{"compound": "NbCu7", "space_group": "Fm-3m", "method": "MACE-MPA-0 (machine-learned potential)", "bulk modulus B0 [GPa]": 136}
{"compound": "Ti2Mo5Co", "space_group": "Pmmm", "system": "+3% uniaxial strain along [100], other dimensions held", "method": "PBEsol", "magnetic moment [μ_B/atom]": 0.11}
{"compound": "HgAlNO", "space_group": "Pmma", "method": "r2SCAN", "mh* (harmonic average over directions) [mₑ]": 1.224}
{"compound": "In2SnSe", "space_group": "Pmn21", "method": "HSE06", "average DOS within approximately ±0.2 eV of the Fermi level [states/eV per atom]": 0.057}
{"compound": "TaNbO5", "space_group": "Cm", "method": "r²SCAN0", "calculated direct band gap [eV]": 5.629}
{"compound": "PtNiPb2O6", "space_group": "R3", "method": "PET-OMat-S (machine-learned potential)", "frequency of the lowest Γ-point optical mode (negative values denote imaginary frequencies) [1/cm]": 66.86}
{"compound": "CoSn4", "space_group": "P4/nbm", "system": "+1% biaxial strain in the (001) plane, other dimensions held", "method": "HISS", "calculated energy gap [eV]": 0.00}
{"compound": "Sn7Si2C3", "space_group": "P3m1", "system": "at 4 GPa", "method": "HSE06", "calculated energy gap [eV]": 0.00}